First-principles data

IrRh2Co4 in C2/m, (100) surface, 8.5 Å film | HSE12s | density of states N(E) averaged over approximately EF ± 0.2 eV 0.359 states/eV per atom | spin polarisation near the Fermi level -30.04 % | largest single-site spin moment (m_max) 2.518 μ_B
Rb in I4/mmm | hybrid DFT (HSE06) | density of states N(E) averaged over approximately EF ± 0.2 eV 0.786 states/eV per atom | avg. Fermi velocity vF 8.593 10⁵ m/s
ScPo in P63/mmc, (11-20) surface, 6.0 Å film | r2SCAN+D3(BJ) | density of states N(E) averaged over approximately EF ± 0.2 eV 0.799 states/eV per atom
Mg4Pt2PdAu in R-3m, rhombohedral, (10-10) surface plane, 3.9 Å film | DFT (r2SCAN) (remark: doubtful) | density of states N(E) averaged over approximately EF ± 0.2 eV 0.327 states/eV per atom